First-principles data

Si at the Σ13 (510)[001] symmetric tilt grain boundary in fcc Al, most stable interstitial site that displaces no host atom, one solute atom per 1.22 nm² by r2SCAN (remark: this method missed its lab check) => solute segregation energy, referenced to a substitutional site in bulk Al (negative values favour segregation) -0.30 eV